DFT results

crystal & case & theory & remark & result \\
\hline
InGaZnO4 with an amorphous structure & Zn atom (bonded to 5 O; 3.03 Å from the defect) at an O vacancy holding one H (charge -1; as H on metal; the missing O was bonded to 3 In and 1 Zn; nearest metals Zn at 1.6 Å, In at 1.9 Å, In at 2.4 Å, In at 2.4 Å and Ga at 3.5 Å) & r2SCAN meta-GGA & such values missed their lab check; a learned potential made the glass; metals trap two of the electrons, and in HSE06 such forms are almost never as stable as charge +1 & quadrupole coupling C_Q of ⁶⁷Zn 15.4 MHz; field-gradient asymmetry η 0.05 \\
methylated a-SiO2 slab modeling SiOCH, bearing 2.8 Si-CH3 groups and 1.4 OH groups per nm² & reaction O-H* + Ru(PhEt)(Et-chd) → O-Ru(PhEt)(Et-chd·H)* (Ru(PhEt)(Et-chd) = (1-ethyl-1,4-cyclohexadiene)(ethylbenzene)ruthenium) at a full inhibitor layer of acetic acid (bound by AcOH + OH* → C2H3O2* + H2O; 0.7 per nm²), lateral cell area: 1.45 nm² & optB88-vdW//r2SCAN+rVV10 & not checked against measurements; one patch of a glass that a learned potential made; the slab may have a lower form & transition-state energy (relative to the separated reactants) 0.73 eV; shift of the transition-state energy by the inhibitor (inhibited less uninhibited surface, each at its best site) 0.56 eV; reaction energy (from the separated reactants to the adsorbed products) -0.21 eV \\